r²SCAN+rVV10 predicts that the reaction Ga-N-H* + AlCl3 → Ga-N-AlCl2* + HCl (next cycle's ligand exchange; following N-H* + GaMe3 → N-GaMe2* + CH4 and then N-GaMe2* + NH3 → N-GaMe(NH2)* + CH4 and then N-GaMe(NH2)* + NH3 → N-Ga(NH2)2* + CH4; the grafted Ga is bonded to one N and one NH2 of the surface) on β-Si₃N₄(0001) surface with 6.0 NH₂/nm² and 6.0 NH/nm² (A_cell = 1.50 nm²) (remark: other bonds change too) has a d_Al–N (newly formed bond, final state) of 1.87 angstrom.
r²SCAN+rVV10 predicts that the reaction O-AlCl2* + N2H4 → O-AlCl(NHNH2)* + HCl (co-reactant's ligand exchange; following O-H* + AlCl3 → O-AlCl2* + HCl; the grafted Al is bonded to one O and one OH of the surface) on α-cristobalite SiO₂(101) slab with 4.9 single Si–OH groups per square nanometer of surface (A_cell = 1.63 nm²) has a d_Al–N (newly formed bond, final state) of 1.81 angstrom.